Computed values

## rhombohedral Ba2BiSbO6
vdW-DF-C09 results
mixing energy relative to BaBiO3 and BaSbO3 in the R-3 structure: -103.5 meV/atom